| formula | space group | system | theory | remark | ionization potential [eV] |
|---|---|---|---|---|---|
| InGeS3 | - | sheet | hybrid DFT (HSE06) | - | 6.90 |
| ScSe2 | P-1, #2 | 2D slab, 1 layer | vdW-DF3-opt2 | - | 6.22 |
| Si4CGe3 | P3m1, #156 | (11-20) face, 3.7 Å film | rev-vdW-DF2 | - | 5.27 |
| CaInO2Cl | C2/m, #12 | (100) face, 16.2 Å film | hybrid DFT (HSE06) | - | 7.22 |
| Na2TiTeO6 | R-3 | (11-20) surface, 10.8 Å film | DFT (r2SCAN) | - | 7.07 |
| YSbS3 | P21/m | (010) surface, 6.1 Å film | HISS | - | 6.27 |
| CaLaCuTe3 | P21/m | (110) surface, 7.7 Å film | HSEsol | - | 4.92 |
| In3Ga2P2As3 | Cm, #8 | (010) face, 8.2 Å film | HISS | - | 5.73 |
| FeGeOSe | Pca21, #29 | 2D slab, 2 layers | BEEF-vdW | not the ground state; doubtful: the cells may differ in a second way, such as a distortion that only some of them made, so their differences needn't come from the stated change | 4.73 |
| Li3NbO4 | I4/mmm | (100) surface, 10.2 Å film | MVS | - | 6.61 |
| Ag2MnCr2S6 | C2/m, #12 | (010) face, 10.2 Å film | DFT (LDA) | - | 5.08 |
| CsBH4 | F-43m, #216 | (001) face, 10.8 Å film | DFT-PBEsol | - | 6.38 |
| RbNbCl6 | R-3, #148 | (11-20) face, 4.7 Å film | MS0 | - | 7.80 |
| MgV2O2F8 | C2/m, #12 | 2D slab, 2 layers | rVV10 | - | 9.84 |
| PtSSe | Pm, #6 | 2D slab, 2 layers | rev-vdW-DF2 | - | 5.39 |
| Cu2ZnGeS2Se2 | Pmn21, #31 | (110) face, 10.0 Å film | HSE12s | - | 5.80 |
| Ag2TeI6 | P-31m, #162 | 2D slab, 4 layers | rVV10 | - | 5.77 |
| Sr2GeO4 | Fddd, #70 | (010) face, 5.2 Å film | DFT-PBEsol | - | 5.54 |
| CaAuSb | P63mc, #186 | (10-10) face, 4.0 Å film | SG4 | - | 3.38 |
| Hg2Zn3Te5 | Cm, #8 | (010) face, 6.6 Å film | DFT-PBEsol | - | 5.09 |
| CdHgTe2 | I-42d, #122 | (110) face, 11.5 Å film | EV93 | - | 4.78 |
| ilmenite-type ZnTiO3 | R-3 | (10-11) surface, 16.7 Å film | DFT-PBEsol | - | 6.74 |
| SrBeSbH | P3m1 | (11-20) surface, 4.2 Å film | hybrid DFT (HSE06) | - | 4.62 |
| CaMgCu2P2 | P-3m1, #164 | (11-20) face, 3.9 Å film | DFT-PBEsol | - | 3.97 |